Simulation summary

Q: What does r²SCAN+rVV10 give for nickel selenide (Ni$_{2}$Se) (Cmcm) (uniaxial [001] strain of -2%)?
A: The cell volume per atom is 15.1 Å³ per atom.

Q: What does PBEsol give for NbCo3NiAg (Cm) (Cm order with 42% unlike pairs)?
A: The mass density is 9.918 g/cm3, the average nearest-neighbour interatomic distance is 2.469 Å, the lattice parameter a is 8.132 Å, the b lattice parameter is 4.672 Å, the c is 8.155 Å and the ∠(a, c) of the conventional cell is 109.4 deg.

Q: What does PET-MAD-S 1.6+D3(BJ) (machine-learned potential) give for GaBN$_{2}$ (P$\bar{4}$m2)?
A: The bulk elastic modulus is 278 GPa.

Task: estimate the PBEsol result for copper mercury aluminum selenide (CuHg$_{2}$AlSe$_{4}$) (Cm).
Answer: ΔE$_{f}$ -0.36 eV atom⁻¹

Task: estimate the MACE-MPA-0 (machine-learned potential) result for magnesium palladium oxide (Mg$_{2}$PdO$_{3}$) (Immm) ([100]–[010] shear strain: +6.75%).
Answer: strain energy E$_{s}$ 10.16 meV per atom and shear stress 4.717 GPa

Task: estimate the r²SCAN+D3(BJ) result for Mo$_{2}$VS$_{4}$Se$_{2}$ (P3m1).
Answer: maximum atom-resolved spin moment 1.069 μB

Task: estimate the evGW0@r²SCAN result for lanthanum indium sulfide (LaInS$_{2}$) (R$\bar{3}$m) (-1.5% (0001) biaxial strain).
Answer: theoretical bandgap 2.36 eV

Q: What does PBEsol+DMFT give for Hf$_{2}$VSe$_{4}$Te$_{2}$ (Cm)?
A: The largest long-lived d-shell local moment in the paramagnetic state is 1.606 μB, the largest instantaneous d-electron local moment is 2.279 μB and the m*/m$_{band}$ is 2.686.